DFT results

formula & symmetry & system & functional & remark & surface energy [J/m²] & measured \\
\hline
(100) V2SeS surface & Pmmn, orthorhombic & thickness t = 4.8 Å & SevenNet-0 (machine-learned potential) & - & 0.76 & - \\
Ga2PAs & P3m1 & (11-20) surface, 5.9 Å film & PBEsol & doubtful: it includes the strain energy of another functional's geometry & 0.72 & - \\
(001) rock-salt PbTe surface & Fm-3m, cubic & thickness t = 12.9 Å & LAK & doubtful: it includes the strain energy of another functional's geometry & 0.15 & - \\
Sr2MgH6 & P-3m1 & (10-10) surface, 18.7 Å film & PET-OMAD-S (machine-learned potential) & - & 0.69 & - \\
(0001) beta-Si3N4 surface & - & thickness t = 4.4 Å & PET-OMat-S (machine-learned potential) & - & 2.82 & Si3N4 (phase not stated): mean surface energy 1.8 J/m² (clean powder surface) \\
(11-20) Ge2SiC surface & P3m1, trigonal & thickness t = 7.1 Å & LDA & doubtful: it includes the strain energy of another functional's geometry & 0.78 & - \\
Ga2Al3As5 & I-4m2 & (100) surface, 8.1 Å film & rSCAN & doubtful: it includes the strain energy of another functional's geometry & 0.78 & - \\
Ta2C & Fd-3m & (001) surface, 6.6 Å film & PBE & - & 2.32 & - \\
titanium tantalum silicide TiTaSi4 & F222, orthorhombic & (110)-oriented surface, thickness t = 4.2 Å & PBE & - & 1.92 & - \\
orthorhombic tridymite (SiO2) & C222_1, orthorhombic & (110)-oriented surface, thickness t = 8.7 Å & PBEsol & - & 1.08 & SiO2 (phase not stated): mean surface energy 0.287 J/m² (surface free energy in vacuo) \\
WGeSi & Cmcm & (001) surface, 9.2 Å film & PET-OMat-S (machine-learned potential) & - & 1.67 & - \\
CuRu3 intermetallic & Pm-3m, cubic & (111)-oriented surface, thickness t = 4.3 Å & PBE & doubtful: it includes the strain energy of another functional's geometry & 1.60 & - \\
NaBi & P4/mmm & (110) surface, 14.4 Å film & r²SCAN & doubtful: it includes the strain energy of another functional's geometry & 0.29 & - \\
(010) Sc2TiSiO7 surface & Cm, monoclinic & thickness t = 8.7 Å & SevenNet-0 (machine-learned potential) & - & 1.17 & - \\
C14 YOs2 & P63/mmc & (10-10) surface, 13.6 Å film & r²SCAN & - & 2.24 & - \\
hafnium zirconium oxide HfZrO4 & P2_1, monoclinic & (001)-oriented surface, thickness t = 15.8 Å & MACE-MPA-0 (machine-learned potential) & - & 2.04 & - \\